DFT results

rev-vdW-DF2 run on α-cristobalite SiO2(101) surface with 4.9 NH2/nm², band of the rock of CH3 bonded to C (mixed with the C-C stretch of CH3 bonded to C; the 3rd highest in wavenumber of 4 such; 2 modes per cell) at the reacting site after the step N-H* + Hf(NEtMe)4 → N-Hf(NEtMe)3* + HNEtMe, cell area 1.6 nm² (remark: such values missed their lab check in r2SCAN+rVV10; one of several forms of this termination; the product may have lower forms) finished: intensity-weighted mean harmonic frequency = 861 cm⁻¹
rev-vdW-DF2 run on clean Si(001)-2×1, band of the Ge-Si stretch of SiH3 bonded to Ge (mixed with the motion of the slab's own bonds; one mode per cell) at the reacting site after the step SiH4(g) → SiH3* + H* (at neighbouring atoms of two dimers in one row (bare Ge and bare Ge)), 2.4 nm² cell (remark: the product may have lower forms) finished: harmonic frequency = 338 cm⁻¹
r2SCAN+rVV10 run on H-terminated Ge(110) (apart from the reaction site), loss peak (mostly the Ge-H stretch of GeH bonded to three Ge) in the infrared difference spectrum (after less before, reacting groups only, field normal to the surface, 20 cm-1 line width) of the step SiH3CH3(g) → SiH2CH3* + H* (at two bonded surface atoms (bare Ge and bare Ge)), cell area 1.4 nm² (remark: the product may have lower forms) finished: harmonic frequency = 2016 cm⁻¹
PBEsol at r2SCAN's lattice run on monoclinic HfO2 (P21/c), interstitial H next to interstitial H, charge 0, C1 symmetry, local vibrational mode: the highest of 4, mainly a stretch of H-H finished: harmonic vibrational frequency = 3983 cm⁻¹
RPBE at r2SCAN's lattice run on beta-Si3N4, defect pair of a P atom occupying a Si lattice site and a Ti atom occupying a Si lattice site, charge 0, C1 symmetry, local vibrational mode: the only one, mainly a stretch of N-P (remark: may lie within the host's longitudinal optical band) finished: harmonic vibrational frequency = 1147 cm⁻¹
DFT-PBEsol run on Al2O3 (amorphous, surface OH: 7.2 nm⁻²), band of the symmetric C-H stretch of CH3 bonded to Si (3 modes per cell) at the reacting site after the step O-H* + SiMe3(NMe2) → O-SiMe3* + HNMe2, cell area 1.1 nm² (remark: such values missed their lab check in r2SCAN+rVV10; one small patch, and a learned potential made the glass; the product may have lower forms) finished: intensity-weighted mean harmonic frequency = 2941 cm⁻¹
rev-vdW-DF2 run on Ru(0001) (clean), band of the in-plane vibration of H bonded to three Ru (the higher in wavenumber of 2 such; one mode per cell) at the reacting site before the step NMe2* + H* → HNMe2 (earlier: HNMe2 dissociates at a bond to H), cell area 1.0 nm² (remark: such values missed their lab check in r2SCAN+rVV10) finished: harmonic frequency = 836 cm⁻¹